Relaxed structures from a DFT study of In on Hf's site near the interface of amorphous HfO2 on amorphous InGa3Zn2O8

They can include metastable forms and reference structures, such as a clean host or a free molecule. Learned potentials proposed many of the starting structures, and made any amorphous part.

A periodic cell (Ga60Hf79In21O320Zn40, charge +1), relaxed in HSE06:
520
Lattice="11 11 0 -11 11 0 0 0 25.96" pbc="T T T"
O -4.749 8.375 0.023
Ga 0.843 15.83 0.128
Ga 0.852 4.838 0.166
O 0.625 1.323 0.382
O 0.602 12.303 0.424
Ga -9.224 9.313 0.539
Ga 1.804 9.345 0.574
O 4.494 5.738 0.721
O -6.731 10.974 0.66
O 4.312 10.975 0.667
O 4.481 16.736 0.732
O 0.564 18.943 0.701
O 0.547 8.023 0.801
O -0.738 5.821 0.931
O -7.573 8.446 0.908
O 3.457 8.456 0.913
O -0.806 16.819 0.882
Zn -6.26 12.876 0.99
Zn 4.736 12.892 0.997
In -1.257 2.435 1.103
In -1.271 13.407 1.099
O -3.317 9.922 1.336
O 7.652 9.974 1.275
O 1.776 16.472 1.638
O -3.804 16.848 1.622
O 1.819 5.481 1.658
O -3.829 5.849 1.709
Zn -3.735 11.818 1.72
Zn 7.258 11.862 1.682
Zn -3.936 7.949 1.797
Zn 7.065 7.951 1.78
In -1.238 9.799 1.847
In 9.721 9.82 1.834
O -10.042 10.308 1.913
O 1.015 10.331 1.964
Zn -5.3 15.571 2.032
Ga -6.529 9.752 2.086
Ga 4.494 9.774 2.112
Ga -9.621 12.26 2.128
O -4.807 13.606 2.138
O 6.196 13.617 2.137
Zn 5.678 15.582 2.072
Ga 1.376 12.263 2.166
O -7.874 13.004 2.181
O 3.127 13.004 2.19
Ga 0.464 17.747 2.205
Ga 0.502 6.75 2.252
O -1.977 18.807 2.321
O 0.568 2.999 2.393
O -1.964 7.763 2.351
O 0.562 13.994 2.415
In 3.419 17.75 2.44
O -2.12 3.716 2.541
Ga -2.112 5.602 2.537
In 3.454 6.75 2.452
O -1.677 11.836 2.491
O 9.309 11.853 2.47
O -2.133 14.689 2.539
Ga -2.131 16.565 2.498
Zn 2.619 3.826 2.69
Zn 2.58 14.828 2.686
O -5.814 8.059 2.86
O 5.218 8.067 2.855
O -5.259 11.031 2.993
O 5.756 11.05 2.998
O 1.71 7.826 3.14
O 1.659 18.824 3.108
O 4.232 4.906 3.356
O -7.716 10.153 3.436
O 4.189 15.901 3.358
O -0.41 5.767 3.538
O 3.322 10.155 3.479
O -0.447 16.767 3.498
Zn -3.486 13.852 3.617
Zn 7.527 13.874 3.611
Ga -9.543 9.626 3.71
Ga 1.493 9.627 3.741
Zn -6.985 11.984 3.702
Zn 4.03 12.002 3.715
Ga 0.167 4.051 3.885
Ga 0.136 15.056 3.887
O -0.72 9.627 3.997
O -0.738 20.637 3.986
O -9.854 11.725 4.054
O 1.154 11.731 4.095
O -2.861 17.043 4.244
O -2.816 6.042 4.299
In -1.964 7.949 4.499
Ga -4.273 10.63 4.471
Ga 6.737 10.644 4.473
In -0.931 11.78 4.515
In 10.066 11.788 4.498
In -1.968 18.936 4.473
O 1.903 4.264 4.553
O 1.865 15.278 4.561
Ga -5.582 7.857 4.704
Ga 5.435 7.866 4.71
O -3.926 8.864 4.672
O 7.084 8.877 4.673
O 3.475 6.892 4.88
O 8.011 11.96 4.943
O 3.448 17.896 4.87
O -0.746 2.952 5.039
O -2.993 11.941 4.951
O -0.775 13.955 5.043
O -4.41 14.554 5.1
O 6.594 14.569 5.092
Ga 3.433 16.05 5.15
Ga 3.466 5.046 5.151
O -7.331 12.927 5.285
O 3.671 12.957 5.285
Ga -3.79 16.183 5.538
Ga -3.787 5.191 5.556
O 1.6 9.274 5.593
O 1.588 20.283 5.566
O -5.114 6.429 5.719
O 5.9 6.434 5.72
O -5.142 11.22 5.98
O 5.862 11.231 5.98
In -9.116 12.214 6.01
In 1.893 12.241 6.025
Ga 2.759 8.008 6.134
Ga 2.746 19.023 6.121
Zn -5.95 13.886 6.174
Zn 5.058 13.906 6.166
O -6.441 8.682 6.329
O 4.569 8.684 6.337
O -1.281 18.878 6.429
O -0.204 0.315 6.546
O -1.281 7.892 6.458
O -0.206 11.318 6.57
Zn 0.003 9.314 6.693
Zn -0.008 20.309 6.669
Ga -0.545 3.392 6.805
O 4.07 4.523 6.833
Ga -3.571 12.084 6.767
Ga 7.439 12.102 6.761
Ga -0.561 14.395 6.807
O 4.056 15.53 6.825
Ga -6.271 10.363 7.113
Ga 4.733 10.369 7.11
O 1.048 2.612 7.319
O -0.448 5.131 7.316
O -3.046 5.188 7.27
O 1.041 13.631 7.32
O -0.462 16.14 7.289
O -3.054 16.177 7.255
Zn -5.343 7.239 7.412
Zn 5.667 7.23 7.416
O -7.988 10.977 7.377
O 3.021 10.999 7.384
O -1.912 2.326 7.569
Ga -1.863 6.601 7.623
O -4.685 13.311 7.579
O -1.915 13.326 7.586
O 6.32 13.327 7.57
Ga -1.882 17.604 7.61
O 2.057 7.409 7.719
O 2.045 18.43 7.709
O -2.703 10.763 7.802
O 8.301 10.763 7.781
O -3.605 7.643 8.246
O 7.412 7.643 8.226
Ga 9.911 11.646 8.186
Ga -1.097 11.651 8.206
Zn 0.94 5.882 8.301
Zn 0.924 16.899 8.266
O -5.233 10.384 8.609
O 5.776 10.39 8.606
In -3.3 3.612 8.675
O 0.414 9.803 8.671
In -3.316 14.606 8.675
O 0.404 20.803 8.65
Ga 4.222 4.675 8.773
Ga 7.45 9.412 8.842
Ga 4.226 15.679 8.754
O -6.457 6.655 8.886
O 4.56 6.662 8.895
Ga -3.557 9.414 8.862
Ga -8.804 10.33 8.899
Ga 2.201 10.344 8.902
Zn 1.798 2.657 9.014
Zn 1.784 13.667 9.018
O -0.792 6.898 9.217
Zn -5.524 12.534 9.192
Zn 5.488 12.542 9.176
O -7.214 13.885 9.164
O 3.776 13.896 9.156
O -0.801 17.893 9.204
Ga 2.848 18.39 9.447
Ga 2.862 7.392 9.453
O 2.398 5.466 9.619
O -7.55 9.174 9.596
O 3.458 9.182 9.579
O -4.974 15.642 9.571
O 6.027 15.648 9.553
O 2.358 16.477 9.603
Ga -0.267 8.689 10.019
O -9.036 11.777 9.961
O 1.961 11.79 9.969
O -1.092 12 10.041
O 9.911 12.003 10.015
Ga -0.277 19.691 10
O -2.044 9.324 10.132
O 8.953 9.324 10.11
O -3.825 13.071 10.115
O 7.185 13.078 10.095
In 6.328 6.647 10.202
In -4.664 6.653 10.182
O -2.115 4.169 10.449
O -2.126 15.164 10.439
O -4.566 8.848 10.494
O 6.433 8.836 10.474
O 1.351 7.83 10.611
O 1.327 18.832 10.604
Ga -1.429 5.877 10.69
Ga -6.139 9.887 10.683
Ga 4.875 9.895 10.655
Ga -1.443 16.872 10.671
O 1.176 3.152 10.767
O -6.169 11.706 10.78
O 4.841 11.715 10.762
O 1.125 14.164 10.757
Ga -2.684 11.957 11.025
Ga 8.325 11.965 11.003
Zn 0.496 11.448 11.132
Zn -10.511 11.463 11.113
O -2.844 6.861 11.177
In -7.682 13.004 11.206
In 3.336 13.015 11.189
O -2.845 17.864 11.172
Ga 1.887 4.804 11.431
Ga 1.841 15.824 11.394
Zn -3.74 14.499 11.574
Zn 7.259 14.506 11.567
O 3.584 4.016 11.742
O 0.003 5.333 11.692
Ga -3.035 8.814 11.679
Ga 7.961 8.83 11.661
O 3.525 15.034 11.709
O -0.047 16.312 11.72
O 0.092 20.621 11.846
O -5.9 6.692 11.858
O 5.109 6.668 11.892
O 0.108 9.609 11.853
In -0.69 3.177 12.037
In -0.694 14.146 12.018
O -3.282 10.707 12.228
O 7.721 10.71 12.194
O -6.47 9.38 12.4
O 4.531 9.382 12.369
Ga 1.161 8.043 12.497
O -2.601 13.129 12.511
O 8.381 13.124 12.5
Ga 4.727 16.082 12.52
Ga 1.137 19.072 12.489
Ga 4.777 5.056 12.575
O 0.01 1.326 12.791
O 2.139 6.324 12.842
O 0.018 12.301 12.826
O 2.096 17.343 12.827
O -8.157 11.959 12.929
O 2.842 11.963 12.905
O 6.222 15.137 12.973
O -4.675 15.183 13.041
Zn -5.288 8.067 13.189
Zn 5.702 8.08 13.183
O 1.29 3.733 13.342
O 7.606 8.273 13.345
O 1.274 14.733 13.349
O -0.381 7.419 13.41
O -3.383 8.262 13.369
Zn 10.407 10.469 13.448
O -0.398 18.422 13.41
Zn -0.609 10.416 13.459
Zn -7.53 10.239 13.644
Zn 3.477 10.234 13.616
O -1.288 4.235 13.809
Hf 0.271 5.532 13.875
O -1.257 15.171 13.882
Hf 0.283 16.552 13.877
Hf 1.587 1.938 14.107
O 2.138 8.621 14.061
Hf -3.559 11.798 14.106
Hf 7.457 11.844 14.069
Hf 1.602 12.951 14.08
O 2.103 19.646 14.055
O 4.366 5.252 14.426
O 4.304 16.289 14.364
Zn -2.062 7.485 14.533
Zn -2.056 18.538 14.507
Hf 3.2 6.922 14.724
O -2.052 10.69 14.745
O 8.964 10.725 14.72
O 5.779 13.048 14.695
O -5.23 13.052 14.746
Hf 3.189 17.974 14.71
O -6.072 7.971 14.972
O 4.932 7.968 14.971
O -10.397 10.883 15.005
Hf 5.722 15.037 15.036
O 0.524 10.763 15.058
Hf -5.192 15.018 15.096
O -4.848 10.637 15.282
O 6.137 10.645 15.252
O 8.495 13.177 15.328
O 1.67 5.694 15.384
O -2.471 13.137 15.369
O 3.124 13.507 15.431
O 1.688 16.685 15.373
O 3.31 10.627 15.507
O -7.94 13.438 15.497
O -3.695 5.083 15.607
O -0.921 5.977 15.618
O -7.678 10.587 15.551
O -0.901 16.961 15.62
O 0.437 2.252 15.758
Hf -1.877 4.131 15.808
O 0.506 13.145 15.788
Hf -1.749 15.06 15.782
O -3.558 15.961 15.857
O 7.923 7.94 16.104
Hf 1.601 9.461 16.138
Hf -1.008 11.828 16.121
Hf 9.978 11.915 16.094
Hf -6.386 12.003 16.142
Hf 4.641 12.014 16.086
O -3.046 7.912 16.157
Hf -9.45 9.521 16.164
Hf -4.83 8.874 16.442
Hf 6.154 8.923 16.411
O 2.72 7.704 16.606
O 2.684 18.71 16.595
O -0.001 8.137 16.72
O 0.002 19.119 16.653
O 5.383 14.945 17.023
O -5.613 14.982 17.044
O -0.034 15.114 17
Hf 1.859 3.033 17.144
O -0.058 4.13 17.072
Hf 0.661 6.216 17.09
Hf 1.947 14.052 17.075
Hf 0.718 17.258 17.072
O 10.218 10.402 17.382
O -0.931 10.399 17.54
O -5.525 7.205 17.557
O 5.44 7.233 17.556
O -5.016 12.233 17.633
O 5.943 12.213 17.615
O -2.575 4.25 17.72
Hf -1.852 19.556 17.666
Hf -4.162 5.622 17.801
Hf -1.873 8.49 17.753
O 3.493 12.871 17.846
Hf -4.243 16.748 17.832
O -1.477 1.763 17.908
O -6.064 9.743 17.922
O -3.519 9.684 17.94
O 4.952 9.722 17.939
O 7.526 9.774 17.862
O -8.842 10.105 17.914
O 2.145 10.159 17.869
O -7.459 12.903 17.884
O -1.407 12.852 17.901
O 2.162 4.877 18.019
O 2.182 15.845 18.012
O -2.658 15.23 18.195
Hf -7.331 8.118 18.436
O 1.109 1.826 18.531
Hf 3.639 8.123 18.46
O 1.082 13.018 18.593
O -2.743 17.92 18.592
O -2.771 6.83 18.683
Hf 5.277 13.841 18.802
Hf -5.684 13.869 18.823
Hf -0.949 3.577 18.899
O -0.264 5.771 18.919
Hf -0.568 14.538 18.911
O -0.181 16.694 18.885
O 1.614 7.555 18.994
O 1.631 18.538 18.958
Hf -4.627 10.943 19.233
Hf 6.392 10.933 19.229
Hf 10.046 11.258 19.257
Hf -1.024 11.409 19.298
Hf -8.319 11.544 19.309
Hf 2.659 11.538 19.311
O 6.055 15.766 19.412
O -5.056 15.894 19.394
O -0.842 19.828 19.435
O -0.91 8.45 19.565
O -2.374 15.351 19.607
O 3.776 6.514 19.7
O 3.814 17.479 19.671
O 6.892 13.092 19.805
Hf 1.718 5.636 19.925
O -4.083 13.165 19.86
Hf 1.798 16.676 19.937
O -6.36 11.937 19.993
O 4.609 11.931 19.975
O -7.751 9.422 20.096
O 3.214 9.479 20.092
O 0.732 10.83 20.117
O -2.701 10.839 20.172
O 8.3 10.809 20.174
O -10.191 10.874 20.218
O 0.7 3.881 20.317
O -2.136 4.474 20.275
O -1.106 1.986 20.417
Hf -1.563 6.467 20.447
O -6.819 14.43 20.424
O 4.18 14.434 20.431
O 0.783 14.918 20.429
In -1.529 17.412 20.351
Hf 0.915 8.797 20.524
O -1.111 13.113 20.504
Hf 0.962 19.823 20.503
O -4.879 9.722 20.927
O 6.128 9.663 20.904
Hf 4.681 5.296 21.139
O -8.594 12.621 21.135
O 2.361 12.575 21.151
Hf 4.735 16.323 21.174
O 0.436 17.851 21.236
O 0.376 6.804 21.274
O -2.947 7.666 21.341
Hf 7.585 14.247 21.292
Hf -3.272 14.254 21.384
Hf 0.567 2.22 21.49
O -2.791 18.573 21.461
Hf 0.576 13.25 21.612
O 2.61 5.568 21.741
Hf -2.942 9.599 21.825
Hf 8.132 9.56 21.801
O 2.672 16.612 21.751
Hf -6.639 9.041 21.88
Hf 4.337 9.071 21.858
O -0.74 9.502 21.919
O -4.391 15.901 21.913
O -1.807 15.891 21.938
O -0.701 20.5 21.917
O -4.381 4.898 21.973
O -5.725 7.168 22.016
O 5.233 7.166 22.013
Hf -6.761 13.003 22.004
Hf 4.204 13.016 22.011
O 2.264 8.436 22.13
O 2.281 19.47 22.158
O -1.893 5.691 22.493
O -6.743 10.963 22.536
O 4.236 10.961 22.526
O 6.206 13.143 22.516
O -4.736 13.189 22.509
O -2.319 2.766 22.921
O -6.771 14.96 22.89
O 4.224 14.966 22.896
Hf -3.944 17.677 22.873
Hf -3.788 6.663 22.964
O 0.456 3.413 23.102
Hf 1.622 6.762 23.07
O -2.293 13.609 23.064
Hf 1.634 17.783 23.055
O 0.433 0.902 23.226
O 0.529 14.412 23.189
O 0.441 11.889 23.26
O -3.881 8.704 23.473
O 7.122 8.686 23.456
O -2.349 10.689 23.516
O 8.669 10.676 23.487
Hf -0.332 21.128 23.742
Hf -1.322 4.316 23.823
Hf -0.368 10.128 23.754
Hf -1.363 15.316 23.824
O 0.294 19.177 23.936
O 0.311 8.197 23.957
O -6.756 8.911 24.021
O 4.267 8.916 24.018
O -7.839 12.695 24.026
O 3.174 12.697 24.027
O -2.388 17.326 24.34
O 3.107 6.359 24.392
Hf -3.895 13.152 24.439
Hf 7.084 13.223 24.416
O 0.297 16.752 24.447
O 3.082 17.345 24.409
O 0.296 5.772 24.485
O 5.785 5.945 24.463
O -5.228 5.951 24.473
Hf -7.091 10.845 24.566
Hf 3.932 10.853 24.57
Hf 1.26 2.158 24.655
O -2.576 6.689 24.748
O -4.934 11.276 24.705
O 6.077 11.31 24.688
Hf 1.277 13.131 24.714
Hf 4.124 4.46 24.774
Hf 4.119 15.478 24.78
O -2.983 3.972 24.989
O -9.104 10.271 24.954
O 1.942 10.306 24.996
Hf 7.467 9.924 25.117
O -2.982 14.879 25.057
Hf -3.521 9.907 25.165
Hf -0.847 18.309 25.328
O 2.309 3.815 25.444
Hf -0.817 7.339 25.394
Hf -6.392 7.443 25.361
Hf 4.611 7.445 25.369
O -5.61 13.996 25.411
O 5.405 14.01 25.411
O -0.338 3.479 25.517
O -1.399 9.397 25.537
O -0.339 14.453 25.52
O 2.324 14.79 25.483
O -1.446 20.326 25.497
Zn -3.749 16.474 25.721
Zn -3.776 5.509 25.802
O 6.339 8.298 25.922
O -2.8 12.243 25.925
O 8.212 12.333 25.881
